[optB88-vdW//rev-vdW-DF2] fragmentation of surface-bound Al(Me-amd)I into AlI and Me-amd adsorbates on the aluminum/cobalt-terminated (110) face of CoAl, Me-amd: N,N'-dimethylacetamidinate (remark: the same calculation in rev-vdW-DF2 missed its lab check; a bond is so stretched that an adsorbate may be little more than its pieces; the barrier may be far too high, as the path may not begin at the reactant's lowest pose): activation barrier relative to the adsorbed reactant = 0.91 eV
[LAK + Landauer transport] the asymmetric 25.9° tilt grain boundary about [111], (-9 16 -7)/(-1 1 0) in fcc Rh (remark: the same calculation in r2SCAN missed its lab check): RA = 0.412 fΩ m², average probability that an electron coming from the (-9 16 -7) grain is reflected = 48.7 %, average probability that an electron coming from the (-1 1 0) grain is reflected = 49.5 %, Landauer–Büttiker conductance per unit area = 1.190 ×10¹⁵ S/m²
[PBEsol] polar orthorhombic (Pca21) Hf0.5Zr0.5O2 with La on 6.25% of the cation sites and compensating vacancies on 1.56% of the O sites, (001) film at +1% biaxial strain, one quasi-random Hf15Zr15La2O63 cell, single domain, axis 1 the long one and 3 along the polarization as counted from fluorite (remark: not checked against measurements): effective thin-film piezoelectric coefficient d33,f (substrate-clamped, along the surface normal) = -5.26 pm/V
[r2SCAN+rVV10] amorphous Si3N4 with 4.3 NH2 and 4.3 NH per nm², reaction N-H* + Hf(OiPr)4 → N-Hf(OiPr)3* + iPrOH (Hf(OiPr)4 = tetraisopropoxohafnium) at a full inhibitor layer of acetic acid (bound by AcOH + NH2* → C2H3O2* + NH3; 4.3 per nm²), less one molecule per cell,, 1.16 nm² cell (remark: not checked against measurements; crowded by its periodic images; its edge-sharing tetrahedra may be unusually reactive; one patch of a glass that a learned potential made; the slab has a lower form): activation barrier from the adsorbed state = 1.10 eV
[r2SCAN+rVV10+SOC] Bi substitutional at the W site of freestanding single-layer 2H-WS2 (remark: such values missed their lab check): (1-/2-) double acceptor level above the valence band = 2.10 eV, (1-/2-) double acceptor level below the conduction band = -0.39 eV, (-1/-2) charge transition level relative to the vacuum level = -3.62 eV
[HSE06 on r2SCAN+rVV10 geometries] La-substituted wurtzite Al0.75Sc0.25N (8.33% cation-site substitution), (0001) film at +1% biaxial strain, one quasi-random Al32Sc12La4N48 cell (remark: this method missed its lab check): calculated E_gap (counting any defect levels) = 3.7 eV
[r2SCAN with a full core hole] a-In–Ga–Zn–O with cation ratio In:Ga:Zn = 1:1:4, O atom (neighbours Zn at 1.86 Å (which has 4 O), Zn at 1.89 Å (4 O), In at 2.08 Å (5 O)), defect-free, quenched sample 4, 1 eV broadening, energy scale calibrated to ZnO's measured peak (remark: such values missed their lab check; a learned potential made the glass): X-ray absorption onset E_onset at the O K edge (0.25 Mb criterion) = 531.52 eV, normalized first moment of the O K-edge XAS spectrum over 528–548 eV = 538.45 eV, O K-edge NEXAFS peak position (1st of 3) = 534.7 eV, absorption peak position E_peak at the O K edge (peak 2 of 3) = 536.8 eV, energy position of peak 3 of 3 in the O K-edge absorption spectrum = 546.8 eV
[rev-vdW-DF2] reaction 13/15 Al3Ta(s) + TaCl5(g) → 5/3 AlCl3(s) + 14/15 Ta2Al(s) (remark: this method missed its lab check, putting depositions too far uphill): electronic reaction energy ΔE_r = -2.71 eV, Gibbs free energy of reaction at 200 °C and 1 bar partial pressure of each gas = -1.59 eV, Gibbs free energy of reaction at 300 °C and 1 bar partial pressure of each gas = -1.38 eV, Gibbs free energy of reaction at 400 °C and 1 bar partial pressure of each gas = -1.16 eV
[ωB97M-V//r2SCAN+rVV10] amorphous SiO2 with 4.1 OH per nm², carrying the product of Ru(chd)(CO)3 → Ru(chd)(CO)2* + CO, H2 adsorbed, 1.45 nm² cell (remark: not checked against measurements; one patch of a glass that a learned potential made; the precursor's own reaction is doubtful; the slab has a lower form): molecular adsorption energy, E(surface + molecule) − E(surface) − E(molecule) = -0.03 eV
[HSE06] beta-Ga2O3 in C2/m, Si on Ga's site next to interstitial O, charge 0, spin 1/2, on the Ga site with 4 O at a mean 1.84 Å, about C1 symmetry, nucleus: Ga with 6 O at 1.92 to 2.09 Å, 3.38 Å from the atom with the most spin (remark: this charge is never the stable one): ⁶⁹Ga quadrupole coupling constant = -12.9 MHz, η = 0.63, local spin population from Voronoi analysis = -0.001 electrons, PAW-sphere s spin population of the atom = -0.001 electrons, PAW-sphere p spin population of the atom = -0.001 electrons, d contribution to the site's PAW-sphere spin magnetisation = 0.001 electrons
[HSE06] baddeleyite-type hafnium dioxide, C-C pair (CO–CO), charge -1, spin 1/2, on the O site with 4 Hf at a mean 2.20 Å and the O site with 3 Hf at a mean 2.08 Å, about C1 symmetry, nucleus: C with 1 C at 1.47 Å and 4 Hf at 2.12 to 2.35 Å, part of the defect, 1.47 Å from the atom with the most spin: A(¹³C) principal value (smallest in magnitude) = -18.6 MHz, intermediate-magnitude principal value of the ¹³C hyperfine tensor = -19.9 MHz, A(¹³C) principal value (largest in magnitude) = 32.8 MHz, core-polarization correction to the ¹³C Fermi-contact hyperfine coupling = -18.6 MHz
[harmonic transition-state theory on r2SCAN+rVV10//rev-vdW-DF2] the reaction SiF2I2* → SiFI2* + F* on Si-terminated Mo3Si(110) (remark: the same calculation in rev-vdW-DF2 missed its lab check on barriers): log10 k_fwd (s⁻¹) at 200 °C = -3.0, log10 k_fwd (s⁻¹) at 300 °C = -0.2, log10 k_fwd (s⁻¹) at 400 °C = 1.8, base-10 logarithm of the per-site reverse rate constant in s⁻¹ at 300 °C and unit coverages = -2.8, log10 of the probability of reaction per surface impingement from the gas at 300 °C = -3.1
[PBEsol ΔSCF on HSE06 geometries] HfO2 on Si(001), O atom (bonded to 3 Hf at 2.06 to 2.15 Å; 3.7 Å from the defect's centre; 2.6 Å into the amorphous HfO2 from the interface) at an O vacancy (charge 0; 4.2 Å into the amorphous HfO2 from the interface) in a stack (remark: atoms' shifts narrowly missed their lab check; one small model of the interface): oxygen 1s binding energy minus its average over the interior of the amorphous HfO2 lacking the defect = -0.29 eV, O 1s initial-state shift with respect to the average binding energy in the interior of the amorphous HfO2 without the defect = -0.14 eV, final-state contribution to the O 1s core-level shift relative to the mean line inside defect-free amorphous HfO2 = -0.15 eV
[scalar-relativistic Hartree-Fock] two-atom system of uncharged Si and Ag in free space, lowest electronic state found, relative to the separate atoms (remark: not checked against measurements): interatomic potential at 0.2 Å = 11696.4 eV, interatomic potential at 0.25 Å = 7184.6 eV, interatomic potential at 0.3 Å = 4754.8 eV, interatomic potential at 0.35 Å = 3317.1 eV, interatomic potential at 0.4 Å = 2343.6 eV, interatomic potential at 0.45 Å = 1677.8 eV
[r2SCAN] amorphous In-Ga oxide (In:Ga = 1:1), O atom (bonded to 2 In and 2 Ga; 3.09 Å from the defect) at interstitial H (charge -1; as H on metal; nearest metals In at 1.9 Å, In at 2.0 Å, Ga at 2.6 Å, In at 2.9 Å and Ga at 3.4 Å) (remark: not checked against measurements; a learned potential made the glass; usually not the lowest form at this charge; includes a lasting rearrangement of the glass; without the cell's charged background, about 0.2 eV higher per unit of positive charge; with the core hole its sign may differ): ΔE_B(O 1s, initial state) with respect to the pristine-film O average = 0.43 eV, initial-state chemical shift of the O 1s XPS binding energy from the same atom's defect-free value = 0.34 eV
[HSE06] wurtzite GaN in P63mc, Mo on Ga's site, charge +3 (remark: from a small supercell, whose images affect the defect strongly): molybdenum–nitrogen distance for the 4 closest nitrogen neighbors = 1.86 Å, harmonic molybdenum–nitrogen stretch constant for the 4 closest nitrogen atoms = 19.7 eV/Å²
[r2SCAN+rVV10] clean W(110) surface, reaction [C2H5S]* + Hf(NMe2)4 → NMe2* + [C2H5S]Hf(NMe2)3 (Hf(NMe2)4 = tetrakis(dimethylamido)hafnium) at a full inhibitor layer of diethyl sulfide (bound by Et2S → C2H5S* + C2H5*; 2.7 per nm²), less one molecule per cell,, 1.48 nm² cell (remark: not checked against measurements; from a constrained structure, not a true saddle; the products lie above the transition state): E_TS relative to the separated reactants = 0.40 eV
[PBEsol ΔSCF on r2SCAN+rVV10 geometries] bare Si(100), with buckled dimers (p(2×2)), surface Si atom (bonded to 3 Si, and to O of the adsorbate; 0.3 Å below the adsorbate-free surface's top heavy atom) beside reacted HCOOH (split into CHO2 (on Si) and H (on Si)), coverage 0.85 per nm² (remark: other products may be lower): Si 2p3/2 binding energy (referenced to the vacuum level of the adsorbate-free surface, calibrated to one measured line) = 105.19 eV, XPS chemical shift of Si 2p3/2 from the substrate component = 0.85 eV
[r2SCAN+rVV10] Dy-doped zinc-blende AlN (8.33% of cations replaced), stress-free, one quasi-random Al44Dy4N48 cell: volume per cation = 21.85 Å3
[ωB97M(2)//PBE0-D3(BJ)] the gas-phase reaction MoF5(OH) → MoF5 + OH (remark: not checked against measurements): bond dissociation energy at 298 K (as an enthalpy) = 284.3 kJ mol⁻¹
[ωB97M-V//ωB97X-D3(BJ)] dissociative (e,2e) reaction of gas-phase CrH yielding Cr⁺ and atomic H (remark: not checked against measurements): thermodynamic threshold energy at 0 K = 9.02 eV
[HSE06 on r2SCAN+rVV10 geometries] polar orthorhombic (Pca21) ZrO2 with 12.5% Ge on the cation sites, the dopants filling adjacent cation planes in turn, normal to the a axis, stress-free, Zr28Ge4O64 cell, uniform polarization reversal with oxygen crossing the cation planes, through Pbcm (remark: not checked against measurements): ferroelectric switching barrier = 209.0 meV per formula unit
[RPBE//rev-vdW-DF2] surface-bound Al(CH3CH(CH2)CH3)Cl on the (110) facet of Al3Ta terminated by aluminum atoms (remark: the same calculation in rev-vdW-DF2 missed its lab check): E_form using solid Al and CH4, HCl and H2 gases as references = 1.71 eV
[rev-vdW-DF2] Sn on Ge's site in free-standing monolayer GeSe (puckered) (remark: a lower bound, as the guest's own compounds aren't counted; not checked against measurements): E_f(q = 0), Ge-rich, μ_Sn = μ(α-Sn) = -0.35 eV, E_f(q = 0), Se-rich, μ_Sn = μ(α-Sn) = -0.64 eV
[r2SCAN+rVV10] single Ir adatom on TiN(111) with 1 ML of F occupying the sites of the next N layer, including any reaction with the surface (remark: this method missed its lab check; it reacts with the surface, and a lower structure may well be missing; an idealized termination): E_b = E_slab + E_atom − E_slab+atom = 4.81 eV
[r2SCAN-D4//ωB97X-D3(BJ)] gas-phase reaction e + Sn(O2CH) → Sn⁺ + O2CH + 2e (remark: not checked against measurements): thermodynamic threshold energy at 0 K = 11.20 eV
[r2SCAN+rVV10] bare Mo(110), reaction Mo(CO)6 → Mo(CO)5* + CO* at a full inhibitor layer of 2,2,6,6-tetramethyl-3,5-heptanedione (enol) (bound by Hthd → C11H19O2* + ½ H2; 1.3 per nm²), less one molecule per cell,, 1.54 nm² cell (remark: not checked against measurements; from a constrained structure, not a true saddle): E_TS relative to the separated reactants = -5.36 eV, activation barrier from the adsorbed state = 0.04 eV, shift of the transition-state energy by the inhibitor, inhibited less uninhibited surface, each at its best site = -0.04 eV
[r2SCAN] Ru substituting for Al at the Σ3 (112)[1-10] symmetric tilt grain boundary in IrAl with the CsCl structure, substituting on the most open Al site, one solute atom per 0.88 nm² (remark: not checked against measurements): E_seg relative to a substitutional site in bulk IrAl (negative if bound) = -0.54 eV
[r2SCAN with semicore states] a-In–Ga–Zn–O with cation ratio In:Ga:Zn = 4:2:3, O atom (bonded to 2 In and 1 Zn at 1.87 to 2.08 Å), defect-free, quenched sample 2 (remark: such values missed their lab check; a learned potential made the glass): ¹⁷O QCC (C_Q) = 4.74 MHz
[PBEsol] polar orthorhombic (Pca21) HfO2 with Gd on 3.12% of the cation sites and Nb on 3.12% of the cation sites, stress-free, one quasi-random Hf30GdNbO64 cell, uniform polarization reversal through the tetragonal structure (remark: the same calculation in r2SCAN+rVV10 missed its lab check; real films switch at far lower fields): theoretical intrinsic coercivity from the steepest slope of the polarization-reversal path, forward = 16.3 MV/cm, backward intrinsic coercive field (maximum-slope estimate from the switching path) = 16.2 MV/cm
[PBEsol + defect scattering theory] tetragonal moly disilicide in I4/mmm, Mo-site Ru (RuMo) (remark: not checked against measurements; only the initial slope, as a whole at.% may add far less; may not be converged with the cell's size): direction-averaged residual resistivity per atomic percent in the dilute limit = 77.8 μΩ cm per at.%
[HSE06 on r2SCAN+rVV10 geometries] antipolar orthorhombic (Pbca) Hf0.5Zr0.5O2 with La on 12.5% of the cation sites, Ce on 6.25% of the cation sites and compensating vacancies on 3.12% of the O sites, stress-free, one quasi-random Hf13Zr13La4Ce2O62 cell (remark: not checked against measurements; the polar phase is strongly distorted; the antipolar phase is strongly distorted): E − E_Pca2_1 = 9.0 meV per formula unit